Calculated properties

Task: estimate the HSE06 hybrid DFT result for TiNbGaAl [Pmmm].
Answer: lowest ω_opt(Γ) (< 0 if imaginary) 169.2 1/cm

Task: estimate the PET-OMat-S (machine-learned potential) result for ReRh2 [#71].
Answer: lowest ω_opt(Γ) (< 0 if imaginary) 120.3 1/cm

Q: What does PET-OMat-S (machine-learned potential) give for TiPtNiAl [#216]?
A: The lowest ω_opt(Γ) (< 0 if imaginary) is 39.69 1/cm.

Q: What does HSE06 hybrid DFT give for BeHgZn2S4 [#121]?
A: The lowest ω_opt(Γ) (< 0 if imaginary) is 64.14 1/cm.

Q: What does GGA-PBEsol give for Pb2Hg2S3Se [R-3m]?
A: The lowest ω_opt(Γ) (< 0 if imaginary) is -57.27 1/cm.

Q: What does GGA-PBEsol give for CaC2-III?
A: The lowest ω_opt(Γ) (< 0 if imaginary) is 92.73 1/cm.

Task: estimate the PET-OMat-S (machine-learned potential) result for CaScAu2Pb2 [#164].
Answer: lowest ω_opt(Γ) (< 0 if imaginary) 42.57 1/cm

Q: What does GGA-PBEsol give for YCoF6 [#148]?
A: The lowest ω_opt(Γ) (< 0 if imaginary) is 44.85 1/cm.

Q: What does PET-OMat-S (machine-learned potential) give for EuAgSeF [P4/nmm] (+1% uniaxial strain along [110])?
A: The lowest ω_opt(Γ) (< 0 if imaginary) is 36.02 1/cm.

Task: estimate the GGA-PBEsol result for In4SbAs5 [#44].
Answer: lowest ω_opt(Γ) (< 0 if imaginary) 27.36 1/cm

Q: What does PET-MAD-S 1.6 (machine-learned potential) give for Nb3MoCN2 [#44]?
A: The lowest ω_opt(Γ) (< 0 if imaginary) is 81.87 1/cm.

Task: estimate the r²SCAN+D3(BJ) result for Ra2AsI [#166].
Answer: lowest ω_opt(Γ) (< 0 if imaginary) 52.66 1/cm, ε∞ (isotropic average) 5.369 and mean long-wavelength refractive index 2.317